Task: estimate the CCSD(T)//ωB97X-D3(BJ) result for gaseous SiMe(OSiH3) (name: methyl(siloxo)silicon) (remark: not checked against measurements).
Answer: vertical ionisation energy (VIE) 8.52 eV, first adiabatic ionization energy 7.97 eV, EA_v 0.14 eV, adiabatic electron affinity (AEA) 0.37 eV and anion vertical electron detachment energy (VEDE) 0.63 eV

Task: estimate the ωB97M(2)//PBE0-D3(BJ) result for the gas-phase reaction Hf(NMe2)3(OSiH3) → Hf(NMe2)3 + OSiH3 (remark: not checked against measurements).
Answer: bond dissociation energy at 298 K (as an enthalpy) 594.3 kJ mol⁻¹

Q: What does optB88-vdW on rev-vdW-DF2 geometries give for an ordered monolayer of the amine C18H39N (R-NH2 → RNH2*, R = octadecyl) on clean TiN(100) (4.48 molecules per nm², 2 per cell) (remark: not checked against measurements; noisy by about 0.05 eV)?
A: The work function of the bare surface is 3.19 eV.

Task: estimate the ωB97X-D3(BJ) result for gaseous Mo(Me-amd) (name: (N,N'-dimethylacetamidinato)molybdenum).
Answer: q_Hirshfeld(Mo) 0.18 e, Hirshfeld charge on the N,N'-dimethylacetamidinato ligand -0.18 e, Hirshfeld atomic spin population of molybdenum 4.74 and Hirshfeld spin population on the N,N'-dimethylacetamidinato ligand 0.26

Task: estimate the HSE06 + Boltzmann transport with a constant relaxation time result for PdScSi (space group Pnma) (r2SCAN structure, axes b < a < c) (remark: the same calculation in r2SCAN missed its lab check on Hall coefficients for a constant mean free path; so anisotropic that a polycrystal's value can lie far from the mean).
Answer: normal Hall coefficient at 295 K (low field along a, negative for n-type conduction) 4.67 ×10⁻¹⁰ m³/C, normal Hall coefficient at 295 K (low field along b, negative for n-type conduction) 4.02 ×10⁻¹⁰ m³/C, ordinary weak-field Hall coefficient at 295 K with the field along the c axis (negative for electron-like carriers) 4.02 ×10⁻¹⁰ m³/C and directionally averaged low-field Hall coefficient R0 at T = 295 K 4.23 ×10⁻¹⁰ m³/C

Q: What does r2SCAN+rVV10 give for the band of the Al-O stretch of OH bonded to two Al and Hf (mixed with the skeletal bend at Al bonded to six O; the higher in wavenumber of 2 such; one mode per cell) at the reacting site after the step O-H* + O-HfCl3* → (O)2HfCl2* + HCl (earlier: HfCl4 binds at O-H and loses Cl as HCl) on hydroxylated α-Al2O3(0001), with 15.3 bridging OH per nm² (1.4 nm² cell) (remark: such values missed their lab check in r2SCAN+rVV10; the product may have lower forms; less sure, as it couples to atoms that were held)?
A: The harmonic wavenumber is 693 cm-1.

Task: estimate the HSE06 band edges on the r2SCAN+rVV10 line-up result for (0001)-oriented wurtzite-type Al₀.₆₇Sc₀.₃₃N between Re(0001) electrodes at zero bias (8 cation planes thick, ordered alloy with zigzag chains of the rarer cation, hcp Re strained to fit the film, abrupt single-domain model) (remark: this method missed its lab check).
Answer: conduction-band offset from the electrode Fermi level (P away from the interface) 1.55 eV, Schottky barrier for electrons ΦBn (P toward the contact) 1.65 eV, p-type Schottky barrier with polarisation pointing away from the interface 2.69 eV and φBp at the interface where P points from the film into the electrode 2.59 eV

Q: What does PBE0-D3(BJ) give for the gas-phase reaction SiMe3(NEt2) + NH3 → SiMe2(NH2)(NEt2) + CH4 (remark: not checked against measurements; the barrier from the reactants' complex may be much higher)?
A: The enthalpy of activation, ΔH‡, at T = 298 K for a single step, with separated reactants as the zero of enthalpy is 203.6 kJ mol⁻¹ and the activation entropy at 298 K and 1 bar for a single step, relative to separated reactants is -163 J/(mol K).

Task: estimate the r2SCAN + Landauer transport result for the fcc Cu(111) / 7 atomic planes of Ta-terminated WC-type TaN(0001) / fcc Cu(111) junction (listed from the bottom up, matched at 4:3:4 surface cells, strained by up to 0.4%, each crystal's close-packed rows turned from the last one's by 30° then 30°, the two leads twinned) (remark: this method missed its lab check on sharp joins of pure metals; an idealized interface; tunneling, so only an order of magnitude).
Answer: RA 188 fΩ m², average probability of electron reflection 99.5 % and specific Landauer conductance (per unit area) 0.005300 ×10¹⁵ S/m²

Task: estimate the DFT (r2SCAN) result for W on Ta's site in θ-TaN (space group P-6m2) (remark: a doubtful electronic state; not checked against measurements).
Answer: Ω_rel -1.6 Å³, biaxial strain coefficient of the formation energy, (001) plane, tensile strain positive 59 meV/% and slope of defect formation energy vs. axial tensile strain, uniaxial stress in the [100] direction 21 meV/%

Q: What does DFT (PBEsol) give for tetragonal (P42/nmc) HfO2 with Ce on 12.5% of the cation sites (clamped to the polar phase's (111) plane at +2% biaxial strain, in its own lowest orientation, one quasi-random Hf28Ce4O64 cell) (remark: not checked against measurements; the tetragonal cell is distorted, and is tetragonal only on average)?
A: The average high-frequency dielectric constant ε∞ is 5.51.

Task: estimate the PBE0-D3(BJ) result for the gas-phase reaction Ga(iPr-amd) → Ga + iPr-amd (iPr-amd: N,N'-diisopropylacetamidinato) (remark: not checked against measurements).
Answer: bond dissociation energy at 298 K (as an enthalpy) 347.7 kJ mol⁻¹ and entropy of reaction, ΔS_rxn (T = 298 K, P = 1 bar) 124 J/(mol K)

Q: What does hybrid DFT (HSE06) give for Al on Hf's site next to N on O's site in monoclinic HfO2 (space group P21/c) (in its lowest form at each charge) (remark: not checked against measurements)?
A: The minimum principal component of the elastic dipole tensor, charge state +2, Fermi level at the valence band maximum (positive for expansion) is -7.1 eV, the middle principal elastic dipole moment at charge +2, Fermi level at VBM (sign convention: positive expands the crystal) is 1.5 eV and the P_max(q = +2, EF = E_VBM), largest eigenvalue of the elastic dipole tensor (positive = expansion) is 3.6 eV.

Task: estimate the HSE06-D3(BJ)//r2SCAN+rVV10 result for the reaction O-SiMe3* + O3 → O-SiMe2(OOOMe)* (oxidant's insertion; following O-H* + SiMe3(NMe2) → O-SiMe3* + HNMe2; the grafted Si is bonded to one O of the surface) on OH-terminated α-cristobalite SiO₂(101), 4.9 single SiOH/nm² (1.63 nm² cell) (remark: not checked against measurements).
Answer: energy of adsorption before reaction, with negative values for bound states -0.25 eV, ΔE_rxn from the separated reactants to the product -3.08 eV and reaction energy for the lowest-energy site found, from separated reactants to product -3.17 eV

Task: estimate the binary-encounter-Bethe (BEB) theory on Hartree-Fock orbitals with an ωB97M-V threshold result for gaseous Zn(CF3)2 (name: bis(trifluoromethyl)zinc) (remark: not checked against measurements).
Answer: electron-impact ionization rate constant (Maxwellian EEDF, Te = 2 eV) 4.3e-17 m³/s, electron-impact ionization rate constant (Maxwellian EEDF, Te = 3 eV) 5e-16 m³/s, electron-impact ionization rate constant (Maxwellian EEDF, Te = 5 eV) 4.9e-15 m³/s and electron-impact ionization rate constant (Maxwellian EEDF, Te = 10 eV) 3.9e-14 m³/s

Q: What does HISS give for an O vacancy near the interface of amorphous HfO2 on amorphous InGa3Zn2O8 (6.3 Å into the amorphous InGa3Zn2O8 from interface 2, at a site bonded to 3 Ga + 1 Zn) (remark: one site in one model; shallow levels aren't counted; a nearby site is lower; a lower state of another sort isn't counted; a lower structure may be missing)?
A: The equilibrium charge state for EF = E_VBM of a-InGa₃Zn₂O₈ is 2 e and the thermodynamically stable charge state for EF at the a-InGa₃Zn₂O₈ CBM is 0.00 e.

Task: estimate the r2SCAN on r2SCAN+rVV10 geometries result for a C atom (bonded to H and 2 C, and to Ir of the surface) of intact adsorbed hexafluoroacetylacetone (enol) on clean Ir(111) surface (coverage 0.98 per nm²).
Answer: Q_Bader of C (ground state) -0.06 e, Q_Bader of C (final state, incl. core-hole charge) -1.11 e and change in adsorbate Bader electron population from the ground state to the core-hole state (overestimates electron transfer) 0.86

Q: What does r2SCAN with HSE06 band edges give for an erbium dopant on a silicon site (ErSi) in 4H-SiC (on the 2a site with 4 C neighbours at a mean 1.88 Å) (remark: this method missed its lab check on levels)?
A: The ZPL (e⁻ capture at q = 0) is 2.22 eV, the reorganization energy for electron capture by the q = 0 defect is 0.36 eV, the average phonon energy ⟨ħω⟩ for electron trapping at a defect of charge 0 is 67 meV, the lower-bound estimate of the Huang–Rhys parameter S for electron trapping in charge state 0 is 5.4, the classical nonradiative multiphonon (NMP) barrier for electron capture in charge state 0 is 2.40 eV and the PL FWHM (300 K, electron capture, initial charge 0) is 0.40 eV.

Q: What does DFT (r2SCAN) give for cleavage along a (111) plane decorated with O interstitials in Al (space group Fm3̄m) (3.63 O per nm² or 1 per 4 primitive cells of the plane, neutral cell, cut between atomic planes 2.30 Å apart) (remark: not checked against measurements)?
A: The change in rigid work of separation per O atom relative to the pure crystal is -0.97 eV, the ideal cleavage strength (rigid separation) is 10.3 GPa and the relative change in cohesive strength (peak traction) vs. the pure crystal is -24.0 %.

Q: What does r2SCAN on a learned potential's geometries give for an extra F atom in amorphous Ru50Ta50 (mean over cells) (remark: a learned potential made the glass; too high, as those sites weren't relaxed in DFT)?
A: The median energy of its other sites above the most stable is 1.75 eV.

Task: estimate the B2GP-PLYP-D3(BJ)//ωB97X-D3(BJ) result for the gas-phase ion-pair formation e⁻ + Hf(iPr)Cl3 → Hf(iPr)Cl2⁺ (rearranged) + Cl⁻ + e⁻ (remark: not checked against measurements).
Answer: thermodynamic energy threshold E_thr at 0 K 8.52 eV

Task: estimate the r2SCAN+rVV10 result for the band of the rock of CH2 bonded to C and N (mixed with the rock of CH3 bonded to C; 3 modes per cell) at the reacting site after the step Si-H* + Hf(NEtMe)4 → Si-Hf(NEtMe)3* + HNEtMe on Si(111) slab with a single H atom adsorbed on every top-layer atom (1.2 nm² cell) (remark: not checked against measurements; this method's intensities are noisy on Si and Ge, and weak ones by twofold or more; the product may have lower forms).
Answer: IR intensity per cell from the dynamic dipole normal to the surface 0.2 km/mol

Q: What does HSE06 on r2SCAN geometries give for a Zn atom (bonded to 4 O; 3.61 Å from the defect) at an O vacancy (charge +2; the missing O was bonded to 4 Zn; nearest metals Zn at 1.9 Å, Zn at 2.4 Å, Zn at 2.7 Å, Zn at 2.8 Å and Ga at 3.1 Å) in amorphous gallium-zinc oxide (1:5 Ga:Zn) (remark: such values missed their lab check; a learned potential made the glass; includes a lasting rearrangement of the glass)?
A: The ⁶⁷Zn NQCC (C_Q) is -20.3 MHz.

Q: What does DFT (r2SCAN) give for Ta on Zr's site next to interstitial H in monoclinic ZrO2 (space group P21/c) (charge 0, C1 symmetry, local vibrational mode: the highest of 3, mainly a stretch of Ta-H)?
A: The Δω_harm (H→D at the defect) is -544.1 cm-1 and the ratio of harmonic wavenumbers before and after replacing the H atom in the defect with deuterium is 1.406.

Q: What does DFT (r2SCAN) give for oxygen vacancy with 2 incorporated hydrogen atoms near the interface of amorphous HfO₂ on amorphous In₃GaZn₂O₈ (6.4 Å into the amorphous In3GaZn2O8 from interface 1) (remark: one site in one model; a lower structure may be missing; the passivant doesn't stay bonded at the defect; not checked against measurements)?
A: The defect passivation energy, H₂ molecule reference, mid-gap Fermi level of amorphous In₃GaZn₂O₈ (negative = energy released) is -2.06 eV.

Task: estimate the rev-vdW-DF2 result for the reaction CH3CH2CH2* → CH3CHCH2* + H* on Si-terminated IrSi(011) (axes b < a < c) (remark: not checked against measurements).
Answer: reaction energy E_rxn, non-interacting separate adsorbates 0.40 eV

Task: estimate the rev-vdW-DF2 on r2SCAN+rVV10 geometries result for one CO2 molecule on free-standing monolayer h-BN with a triangular nine-atom hole (six B and three N) whose 9 rim atoms each carry one H (remark: r2SCAN+rVV10 missed its lab check on the few such cases measured).
Answer: physisorption energy (negative if bound) -0.260 eV

Task: estimate the r2SCAN + dilute-defect thermodynamics result for Ca on Si's site in CaSi (space group Cmcm) (remark: not checked against measurements).
Answer: E_f,eff (low T, stoichiometric composition) 3.56 eV

Q: What does r2SCAN+rVV10 give for P42/nmc tetragonal Hf₀.₅Zr₀.₅O₂, Gd on 6.25% of cation sites, compensating O vacancies on 1.56% of O sites (clamped to the polar phase's (111) plane at +3% biaxial strain, in its own lowest orientation, one quasi-random Hf15Zr15Gd2O63 cell) (remark: not checked against measurements; the tetragonal cell is distorted, and is tetragonal only on average)?
A: The pseudocubic short-axis length is 5.140 angstrom, the intermediate pseudocubic lattice parameter is 5.176 angstrom and the longest pseudocubic lattice parameter is 5.222 angstrom.

Task: estimate the ωB97X-D3(BJ) result for the reactant complex of the gas-phase reaction Al(CH3CH(CH3)O)(CH3)2 + B(OH)(OSiH3)2 → Al(OB(OSiH3)2)(CH3)2 + CH3CH(CH3)OH (singlet; second reactant: a molecular model of boron's hydroxyl; surface modeled: silica).
Answer: Al-O bond length (bond that breaks during the reaction) 1.86 angstrom, Al-O Mayer bond order (bond broken by the reaction) 0.61, H-O bond length (bond that breaks during the reaction) 0.96 angstrom, H-O Mayer bond order (bond broken by the reaction) 0.90, distance between the Al and O atoms that become bonded in the reaction 1.89 angstrom and Mayer bond order (MBO) of the Al–O bond created during the reaction 0.62

Task: estimate the LAK result for H on O's site in a stack of amorphous SiO₂ between Mo(110) electrodes with 1.8 more O per nm² (1.1 Å from the electrode's outer plane at interface 1, at a site bonded to 2 Mo + 1 Si, 8.9×10¹³ per cm²) (remark: one site in one model; the defect moves or rebonds away from this site).
Answer: change in the electrode's Bader electron count caused by the defect -0.12 and Bader charge on H -0.52 e

Q: What does DFT (r2SCAN) give for Sb substituting for Ru at the unstable stacking fault for 1/3[1̄21̄0] slip on (101̄0) in Ru (space group P6₃/mmc) (remark: not checked against measurements)?
A: The E_seg at the site nearest the fault plane, negative for binding is -0.770 eV and the ΔE_seg (most favorable site near the fault, negative = segregation favored) is -0.808 eV.